Calculated properties

A surface Ti atom (bonded to 5 N, and to F of the adsorbate; 0.2 Å above the adsorbate-free surface's top heavy atom; one of 3 alike) beside reacted ClF3 (split into Cl (on Ti) and 3 × F (on Ti)) on bare TiN(100) (coverage 0.86 per nm²) was studied in r2SCAN ΔSCF on r2SCAN+rVV10 geometries (remark: its lab check passed, but had no case like this; its calibration, in a metal, may not carry over; other products may be lower), where its E_B(Ti 2p3/2) (E_F = 0, calibrated to one experimental line) equals 455.74 eV.